Simulation summary

When Rb2SiH6 [Fm-3m] is calculated with DFT (r2SCAN), the net magnetic moment μ is 0.00 μB/atom.